beta-tin monosulfide by r2SCAN+rVV10 => bulk modulus 36 GPa [lab value: SnS (alpha): bulk modulus = 36.6 GPa]
O12 P3 Ta1 Ti1 [R3c, No. 161] by r²SCAN => static dielectric constant 11.5
Ca2SeS [P4/nmm], electrons by HSE06 + SOC => Seebeck coefficient at 300 K (doping 1e+18 per cm³) -493 μV/K, Seebeck coefficient at 300 K (doping 1e+19 per cm³) -297 μV/K, Seebeck coefficient at 300 K (doping 1e+20 per cm³) -122 μV/K, Seebeck coefficient at 300 K (doping 1e+21 per cm³) -31 μV/K
yttrium rhodium telluride (YRhTe) [F-43m, No. 216], electron transport by r2SCAN + SOC (remark: The undoped crystal's own electrons and holes change the coefficient by 10 μV/K or more up to 10¹⁸ per cm³ at 600 K and up to 10¹⁹ at 900 K, and the second set's often at heavier doping and lower temperature too. Those values hang on the gap, and on giving electrons and holes the same relaxation time. r2SCAN usually makes a gap too narrow. HSE06 gives these bands a gap of 0.79 eV) => Seebeck coefficient at 600 K (doping 1e+18 per cm³) -484 μV/K, Seebeck coefficient at 600 K (doping 1e+19 per cm³) -322 μV/K, Seebeck coefficient at 600 K (doping 1e+20 per cm³) -213 μV/K, Seebeck coefficient at 600 K (doping 1e+21 per cm³) -94 μV/K
half-Heusler ZrNiGe [F-43m, No. 216] by r2SCAN + SOC (remark: The undoped crystal's own electrons and holes change the coefficient by 10 μV/K or more up to 10¹⁸ per cm³ at 600 K and up to 10¹⁹ at 900 K, and the second set's often at heavier doping and lower temperature too. Those values, of which some even have their sign reversed, hang on the gap, and on giving electrons and holes the same relaxation time. HSE06 gives these bands a gap of 0.82 eV) => undoped Seebeck coefficient with scattering by density of states (600 K) -301 μV/K, undoped Seebeck coefficient with scattering by density of states (900 K) -262 μV/K
sodium zinc phosphide (NaZnP) [P4/nmm, No. 129] by r²SCAN => mean phonon frequency (Na) 155 cm-1, mean phonon frequency (Zn) 133 cm-1, mean phonon frequency (P) 240 cm-1
Na2ZnPt2O6 [C2/m], at 600 K by r²SCAN => frequency below which heat is carried in 100 nm grains (50%) 81 cm-1, frequency below which heat is carried in 100 nm grains (90%) 191 cm-1
silver zinc indium telluride (AgZn2InTe4) [I-42m, No. 121], electron transport by r2SCAN + SOC => highest power factor over relaxation time (300 K) 1.2 ×10¹⁰ W/(m K² s), highest power factor over relaxation time (600 K) 5.8 ×10¹⁰ W/(m K² s), highest power factor over relaxation time (900 K) 17 ×10¹⁰ W/(m K² s)
intermetallic Nb2FePdSn2 [I-42d, No. 122] by r²SCAN (remark: signs depend on the cell's orientation) => piezoelectric strain coefficient (d14) 21.6 pC/N, piezoelectric strain coefficient (d36) 34.5 pC/N
CdZn4Se4S [Imm2], holes by r2SCAN + SOC => highest power factor over relaxation time (with a coefficient of at least 100 microvolt per K, 600 K) 25 ×10¹⁰ W/(m K² s)
Sr2FeGaO5 [Cmc21] by r2SCAN+U and HSE06 (remark: signs depend on the cell's orientation) => piezoelectric stress coefficient (e15) -0.01 C/m², piezoelectric stress coefficient (e24) 0.15 C/m², piezoelectric stress coefficient (e31) -0.31 C/m², piezoelectric stress coefficient (e32) 0.42 C/m², piezoelectric stress coefficient (e33) 0.54 C/m²
Al4 O12 Sb2 Sr1 [I4/m, No. 87], electron transport by r2SCAN + SOC => highest power factor over relaxation time (300 K) 2.7 ×10¹⁰ W/(m K² s), highest power factor over relaxation time (600 K) 7.4 ×10¹⁰ W/(m K² s), highest power factor over relaxation time (900 K) 13 ×10¹⁰ W/(m K² s)
tin tungsten oxide (Sn2WO5) [P2_1/c, No. 14], calculated at 300 K by r2SCAN+rVV10 => cubic forces at classical thermal displacements percent of harmonic 15, four phonon percent of heat carrying phonons scattering 12, tunnelling percent of conductivity 28
benitoite-type barium zirconium silicate, calculated at 600 K by r²SCAN => lattice thermal conductivity within one 100 nm grain (a) 1.3 W/(m K), lattice thermal conductivity within one 100 nm grain (b) 1.3 W/(m K), lattice thermal conductivity within one 100 nm grain (c) 1.9 W/(m K)
cadmium zinc telluride (CdZnTe2) [P-4m2, No. 115] by r2SCAN + SOC => undoped Seebeck coefficient (600 K) -664 μV/K, undoped Seebeck coefficient (900 K) -430 μV/K
palladium gold fluoride (PdAuF6) [P-1, No. 2] by r2SCAN+rVV10 => highest phonon frequency 627 cm-1, highest longitudinal phonon frequency at gamma 627 cm-1, mean phonon frequency 277 cm-1, Debye temperature of the mean phonon frequency 531 K, widest phonon gap 65 cm-1, zero point energy 51.5 meV/atom
yttrium silver telluride (YAgTe2) [P-42_1m, No. 113] by HSE06 => electronic permittivity 9.06, refractive index 3.01, birefringence 0.137, reflectance below the gap 0.251, electronic polarisability 20.4 Å³ per formula unit
WSi2O6 [C2/c] by r2SCAN+U => percent change of axes for 1 percent of volume (a) 0.34, percent change of axes for 1 percent of volume (b) 0.33, percent change of axes for 1 percent of volume (c) 0.28
α-quartz beryllium fluoride [P3_121, No. 152], electron transport by HSE06 + SOC => Seebeck coefficient at 900 K (doping 1e+18 per cm³) -580 μV/K, Seebeck coefficient at 900 K (doping 1e+19 per cm³) -383 μV/K, Seebeck coefficient at 900 K (doping 1e+20 per cm³) -194 μV/K
As2 Ba1 O8 V1 [P2_1/c, No. 14], calculated at 300 K by r2SCAN+U => frequency below which heat is carried (50%) 39 cm-1, frequency below which heat is carried (90%) 306 cm-1
scandium iridium oxide (Sc6IrO12) [R-3, No. 148] by HSE06 => electronic permittivity 5.24, refractive index 2.29, birefringence 0.061, reflectance below the gap 0.154, electronic polarisability 30.0 Å³ per formula unit
Hf3SiO8 [I-42m], holes by HSE06 + SOC => Seebeck coefficient at 300 K (doping 1e+18 per cm³) 705 μV/K, Seebeck coefficient at 300 K (doping 1e+19 per cm³) 507 μV/K, Seebeck coefficient at 300 K (doping 1e+20 per cm³) 315 μV/K, Seebeck coefficient at 300 K (doping 1e+21 per cm³) 160 μV/K
tungsten molybdenum telluride (WMo2Te6) [P3m1, No. 156] by r2SCAN + SOC (remark: The undoped crystal's own electrons and holes change the coefficient by 10 μV/K or more up to 10¹⁸ per cm³ at 600 K and up to 10¹⁹ at 900 K, and the second set's often at heavier doping and lower temperature too. Those values hang on the gap, and on giving electrons and holes the same relaxation time. r2SCAN usually makes a gap too narrow. HSE06 gives these bands a gap of 0.87 eV) => undoped conductivity over relaxation time (600 K) 0.010 ×10¹⁸ per Ω m s, undoped conductivity over relaxation time (900 K) 0.15 ×10¹⁸ per Ω m s
magnesium niobium vanadium oxide (Mg2NbVO6) [R3, No. 146] by r2SCAN+U and HSE06 => highest polar longitudinal frequency 808 cm-1